DFT results

[LDA] Au2GeSe3 [#9]: calculated smallest direct gap = 0.865 eV
[r2SCAN] AgF6LiNa [#163]: lattice constant a = 5.176 Å, lattice constant c = 9.745 Å, density = 3.699 g/cm³, mean distance to the nearest neighbour = 2.019 Å
[LDA] C2H8ClNOGe [#2], at 4.5 GPa: electron effective mass = 1.17 m_e
[GAM] IrRhSc3Sn [#139]: density of states within about 0.4 eV of the Fermi level = 0.590 states/eV per atom
[WC] tetragonal perovskite O3SnTi (remark: doubtful): electron effective mass = 1.00 m_e
[PBEsol] Co4IrTi [#216], +2.4% uniaxial strain along [001]: density = 11.14 g/cm³, mean distance to the nearest neighbour = 2.431 Å, shortest distance from Ti to its first shell of neighbours = 2.704 Å, longest distance from Ti to its first shell of neighbours = 2.846 Å, mean transverse strain = -0.753 %
[HSE06] GaB5P6 [P3m1], +3% biaxial strain in the (10-10) plane, other dimensions held: calculated band gap = 0.0 eV
[MACE-MPA-0 (machine-learned potential)] FeMn3Ti4 [#139], I4/mmm order with 42% unlike pairs: formation energy = -0.3 eV/atom